{"formula": "α-cristobalite SiO2(101) surface with 4.9 single silanol groups per nm²", "case": "surface O atom (bonded to Si, and to Si of the adsorbate; 0.1 Å above the adsorbate-free surface's top heavy atom) beside the adsorbed product of the step O-SiMe2(NMe2)* + H2O → O-SiMe(NMe2)(OH)* + CH4 (earlier: SiMe2(NMe2)2 binds at O-H and loses NMe2 as HNMe2), coverage 0.61 × 10¹⁴ cm⁻²", "xc": "r²SCAN+rVV10", "remark": "the product may have lower forms", "interatomic distance between bonded O and Si atoms [Å]": 1.60, "oxygen–silicon bond distance to the adsorbate [Å]": 1.62}
{"formula": "beta-Si3N4", "sg": "P63/m, no. 176", "case": "Hf-O pair (HfSi–ON), charge state -3, C1 symmetry, close to Cs", "xc": "HSE06 at r²SCAN's lattice", "O-Si bond distance at the defect site [Å]": 1.629}
{"formula": "diamond cubic Si", "case": "Al-O pair (Al_Si–O_i), charge state -1, C1 symmetry, close to Cs", "xc": "r²SCAN", "length of the O–Si bond at the defect center in a supercell of 64 lattice sites with single-k-point sampling [Å]": 1.597, "length of the Al–O bond at the defect center in a supercell of 64 lattice sites with single-k-point sampling [Å]": 1.700, "total spin moment m_spin [Bohr magnetons]": 0}